## rhombohedral Ga2MgPt2Zn2 [R-3m]
r2SCAN results
real part ε1 of the complex permittivity for 633 nm light: -12
optical dielectric constant (imaginary part, 633 nm): 8.7

## orthorhombic Au2K3 [Immm]
r2SCAN results
wavelength of the dip in reflectivity: 560 nm
reflectance at the local minimum of the reflection spectrum: 17 %

## tetragonal Ga2LaPdRh [P4/nmm]
r2SCAN results
PDOS(EF) of lanthanum 5d orbitals per eV per atom of La: 0.67
PDOS(EF) of lanthanum 4f orbitals per eV per atom of La: 0.073
PDOS(EF) of rhodium 4d orbitals per eV per atom of Rh: 0.22
PDOS(EF) of palladium 4d orbitals per eV per atom of Pd: 0.19
PDOS(EF) of gallium 4s orbitals per eV per atom of Ga: 0.038
PDOS(EF) of gallium 4p orbitals per eV per atom of Ga: 0.41

## rhombohedral Mg2Ni3Rh [R-3m]
r2SCAN results
average net Bader charge per Mg atom: 1.61 e
average net Bader charge per Ni atom: -0.60 e
average net Bader charge per Rh atom: -1.43 e

## tetragonal Ag2LaSc3 [P4/mmm]
r2SCAN results
interband contribution to ε2 at 3 eV: 8.1
interband contribution to ε2 at 5 eV: 5.5

## tetragonal Al7PdSr2 [P-4m2]
r2SCAN results
DOS at the Fermi level: 0.35 per eV per atom

## rhombohedral Cd2O6SbTm [R3]
r2SCAN results
n(Tm 5d) per atom summed over filled states: 1.3
normalized first moment of the occupied Tm 5d projected density of states about the VBM: -2.88 eV
n(Cd 4d) per atom summed over filled states: 9.9
normalized first moment of the occupied Cd 4d projected density of states about the VBM: -6.33 eV
n(Sb 5s) per atom summed over filled states: 0.7
normalized first moment of the occupied Sb 5s projected density of states about the VBM: -7.56 eV

## tetragonal P2Ru2Sm [I4/mmm]
r2SCAN results
shear modulus G: 101 GPa
Young's modulus E: 249 GPa
Poisson's ratio (μ): 0.23
mass per unit volume: 8.61 g/cm³
bulk modulus B: 142 GPa
universal anisotropy index A^U: 0.62

## hexagonal InSe2V [P-6m2]
r2SCAN results
total magnetic moment per atom: 0.0 μB/atom

## orthorhombic HfIrNiRh [Pmmm]
r2SCAN results
bulk resistivity times mean free path along the axis where the product is largest: 12.0 ×10⁻¹⁶ Ω m²
spin polarisation of the current: -9 %

## orthorhombic B4Fe6YZr [Pmmm]
r2SCAN results
minimum iron–boron bond distance d_min: 2.11 Å
minimum zirconium–boron bond distance d_min: 2.76 Å
minimum yttrium–boron bond distance d_min: 2.83 Å

## triclinic BaCu2O8V2 [P-1]
r2SCAN+U results
electric field gradient (EFG) Vzz at barium nuclei: -6.17 ×10²¹ V/m²
η of the EFG at Ba: 0.62
magnitude of the Ba quadrupole coupling constant: 35.2 MHz
highest-frequency Ba NQR line: 18.7 MHz
electric field gradient (EFG) Vzz at copper nuclei: -17.4 ×10²¹ V/m²
η of the EFG at Cu: 0.09

## monoclinic Ga5Sc4Zn2 [P2/m]
r2SCAN results
average volume per atom: 18 Å³ per atom

## cubic H6K2RbRh [Fm-3m]
r2SCAN shifted to the HSE06 gap results
refractive index extrapolated to infinite wavelength: 1.79
electronic contribution to the dielectric constant: 3.19
real refractive index (589 nm): 1.83
Abbe's number: 27
direct absorption edge (α = 1 μm⁻¹): 5.41 eV
calculated blueshift of the absorption onset from the bandgap: 0.68 eV

## cubic Ga2IrRu [Fm-3m]
r2SCAN results
L* value: 69
a* coordinate in CIELAB color space: -2
b* value: -6
CIE 1976 a,b chroma: 6

## rhombohedral AsAu2Bi [R-3m]
r2SCAN results
real part ε1 of the complex permittivity for 633 nm light: -24
optical dielectric constant (imaginary part, 633 nm): 25